Computed values

Within DFT-HSE06, a (100) film of InGaN₂ (~8 Å slab cut parallel to the {11-20} planes of the hexagonal parent structure) is found to have a calculated band gap of 1.72 eV.